Simulation summary

Formula; System; Theory; Length of the new Ni-O bond in the product [Å]
α-cristobalite SiO2(101) surface with a single-silanol density of 4.9 nm⁻²; "reaction O-Ni(EtCp)* + H2O → O-Ni(OH)* + EtCpH (co-reactant's ligand exchange; following O-H* + Ni(EtCp)2 → O-Ni(EtCp)* + EtCpH; the grafted Ni is bonded to one O and one OH of the surface), 1.63 nm² cell"; r2SCAN+rVV10; 1.79